{"compound": "Zn4AlGaO7", "space_group": "P63/mmc", "system": "biaxially strained by -1.5% in the (0001) plane", "method": "LC-ωPBE", "theoretical minimum direct band gap [eV]": 8.776}
{"compound": "ErNiAs", "space_group": "F-43m", "method": "PBEsol+U", "volume per atom [A^3/atom]": 17.8}